DFT results

* gas-phase reaction Ru(CH2CHCH2)2(cod) → RuH(CH2CHCH2)(cod) + CH2CCH2, cod: 1,5-cyclooctadiene: rev-vdW-DF2//ωB97M-V (remark: the same calculation in ωB97M-V missed its lab check on main-group barriers; the saddle lies below the separated products; a bond opens before this saddle, over an unknown barrier) Eyring activation enthalpy at 298 K (single step) 128.0 kJ/mol
* uncovered (110) face of molybdenum, S atom (bonded to H and C, and to 2 Mo of the surface) of intact adsorbed PhSH, coverage 0.89 per nm²: r2SCAN ΔSCF on r2SCAN+rVV10 geometries (remark: its lab check passed, but had no case like this; at best metastable, as a reacted form is lower) S 2p3/2 XPS peak position on a Fermi-referenced binding-energy scale calibrated with one measured line 164.13 eV
* zinc-blende Si$_{0.5}$Ge$_{0.5}$, B$_\text{i}$ defect, an ordered alloy, net spin 0 μB at charge +1 and 1 μB at charge 0, in a metastable form at charge 0: r2SCAN (remark: one charge is never the lowest (negative U); such energies were too low in their lab check) vertical electron photoionization energy of the defect in charge state 0 0.18 eV, vertical photoluminescence energy for hole capture at charge 0 0.59 eV
* anosovite-type Ta$_{3}$N$_{5}$, P$_\text{N}$ defect, on the 8f site with 4 Ta neighbours at a mean 2.12 Å: r2SCAN with HSE06 band edges zero-phonon line for electron capture in charge state +5 1.23 eV, structural relaxation energy after a defect of charge +5 captures an electron 0.40 eV, ⟨ħω⟩ (e⁻ capture, initial q = +5) 65 meV, lower-bound estimate of the Huang–Rhys parameter S for electron trapping in charge state +5 6.2, classical ΔE$_{b}$ for nonradiative electron capture at charge +5 0.42 eV, luminescence band width at 300 K for capture of an electron by the defect with charge +5 0.41 eV
* a-InGaZnO$_{4}$ (low density, 5.53 g/cc), O atom (bonded to 1 Ga and 2 Zn; to 1 In, 1 Ga and 2 Zn without the defect; 2.66 Å from the defect) at an O vacancy holding one H (charge +1; as H on metal; the missing O was bonded to 1 Ga and 2 Zn; nearest metals Ga at 1.7 Å, Zn at 2.0 Å, Ga at 3.0 Å, Zn at 3.1 Å and Ga at 3.7 Å): r2SCAN (remark: such values missed their lab check; a learned potential made the glass) NQCC C_Q for ¹⁷O 5.05 MHz, quadrupolar asymmetry 0.31
* Si$_{52}$N$_{56}$H$_{16}$ model of Si-rich a-SiN:H with 13% hydrogen content, one H2O molecule: r2SCAN+rVV10 (remark: not checked against measurements; the glass is a bond-switching model; for the intact gas, which may also react with the glass; may be too low, as a cell with no path isn't counted) barrier to permeation (highest point of the easiest path through the glass, relative to the free gas, median from one cell) 4.20 eV, barrier to permeation with zero-point energy (highest point of the easiest path through the glass, relative to the free gas, median from one cell) 4.28 eV, barrier to diffusion (highest point of the easiest path through the glass, relative to the lowest site, median from one cell) 4.82 eV, barrier to diffusion with zero-point energy (highest point of the easiest path through the glass, relative to the lowest site, median from one cell) 4.79 eV
* a free-standing (001) film of 6 cation layers cut from polar orthorhombic (Pca21) ZrO2, polar axis c, at -3% biaxial strain, with 1 × (OH⁻ added on the positive face and H⁺ added on the negative face) per 25 Å² cell: r2SCAN on r2SCAN+rVV10 geometries (remark: not checked against measurements; rough, as the bare film leaves this phase) reaction energy ΔE per +/− charge pair deposited on the surfaces of the adsorbate-free slab, with H$_{2}$O as reactant (negative if downhill) -0.149 eV
* (111)-oriented Si slab terminated with one H per top atom and then given 5.2 Cl-for-H substitutions per nm², recoil ejection of SiCl from the surface, kick along the outward normal to the group SiCl as a whole, which has 3 Si-Si bonds to the surface and whose Si lies 2.07 Å below the highest atom, 1.15 nm² cell at 0 K, one trajectory after a recoil of 8.998 eV: r2SCAN molecular dynamics largest slab-atom displacement at the moment the ejected SiCl comes clear 0.26 Å